Calculations on Sc₂TaNbO₈ in No. 8 with GGA-PBE (remark: doubtful: the cell and its end members may not have kept one structure) yield a mixing energy relative to ScTaO₄ and ScNbO₄ in the Cmc21 structure of 1.411 meV per atom.